First-principles data

According to PBEsol ΔSCF on r2SCAN+rVV10 geometries, a Hf atom (in C2H7HfO3; bonded to 3 O, and to 2 O of the surface) of the adsorbed product of the step O-Hf(OMe)3* + H2O → O-Hf(OH)(OMe)2* + MeOH (earlier: Hf(OMe)4 monomer binds at O-H and loses OMe as MeOH) on monoclinic HfO2(-111) hydroxylated to 2.3 bridged and 2.3 terminal OH groups/nm² (at a coverage of 0.76/nm²) (remark: not checked against measurements; the product may have lower forms; less sure for a transition metal in a compound) has a core-level Hf 4f7/2 binding-energy shift (relative to Hf bonded to 4 O in gaseous Hf(OMe)4) of -0.06 eV.